{"compound": "trigonal NbSn4S6Se4", "space_group": "P3m1, trigonal", "system": "Te_Se center (site 3 of 4), 1-in-12 replacement", "method": "HISS", "remark": "doubtful: the cells may differ in a second way, such as a distortion that only some of them made, so their differences needn't come from the stated change", "density of states within about 0.4 eV of the Fermi level [states/eV per atom]": 0.122}
{"compound": "trigonal ZrSn2S3Se3", "space_group": "P3m1, trigonal", "system": "P_S center (site 3 of 3), 1-in-12 replacement", "method": "r2SCAN+D3(BJ)", "net spin moment of the cell [μB]": 1, "largest spin moment on one atom [μB]": 0.415}
{"compound": "monoclinic Ag2AlGaS4", "space_group": "C2/m, monoclinic", "method": "r2SCAN meta-GGA", "lattice constant a [Å]": 6.156, "lattice constant b [Å]": 3.556, "lattice constant c [Å]": 14.60, "density [g/cm³]": 4.580, "mean distance to the nearest neighbour [Å]": 2.371, "mean distance from Al to its 6 nearest neighbours [Å]": 2.416}
{"compound": "cubic Ba2RuInO6", "space_group": "Fm-3m, cubic", "system": "Hg_In center, 1-in-4 replacement", "method": "PBE0", "remark": "not the ground state", "calculated widest gap near the Fermi level [eV]": 1.931, "calculated gap between filled and empty levels [eV]": 0.000, "net spin moment of the cell [μB]": 11, "largest spin moment on one atom [μB]": 2.135}
{"compound": "trigonal NaCu4S4", "space_group": "P-3m1, trigonal", "method": "r2SCAN meta-GGA", "energy of formation [eV/atom]": -0.5}
{"compound": "PbFCl-type calcium hydride chloride", "space_group": "P4/nmm, tetragonal", "system": "V_H^0 center, 48 atoms/cell", "method": "r2SCAN meta-GGA", "net spin moment of the cell [μB]": 1, "largest spin moment on one atom [μB]": 0.050}
{"compound": "trigonal RbMoTeO6", "space_group": "P312, trigonal", "system": "(11-20) slab, 8.0 Å slab", "method": "TM", "density of states within about 0.2 eV of the Fermi level [states/eV per atom]": 0.218}
{"compound": "orthorhombic TaNb5Ga2N2", "space_group": "Amm2, orthorhombic", "method": "HSE06 hybrid DFT", "volume [Å³/atom]": 14}
{"compound": "CaCu5-type YbNi5", "system": "Pt_Ni center (8-fold site), 1-in-30 replacement", "method": "GGA-PBEsol", "substitution energy [eV]": -0.7}
{"compound": "tetragonal SrAu2P", "space_group": "I-4m2, tetragonal", "system": "Se_P center, 1-in-9 replacement", "method": "DFT-LDA", "density of states within about 0.4 eV of the Fermi level [states/eV per atom]": 0.341}
{"compound": "monoclinic In5GaP6", "space_group": "Cm, monoclinic", "system": "V_P^0 center (site 4 of 6), 36 atoms/cell", "method": "r2SCAN meta-GGA", "mean outward shift of the defect site's first shell of neighbours [Å]": -0.107, "largest shift of a host atom [Å]": 0.699}
{"compound": "orthorhombic V5Mo", "space_group": "Cmmm, orthorhombic", "method": "PET-MAD-S 1.6 (machine-learned potential)", "volume [Å³/atom]": 14}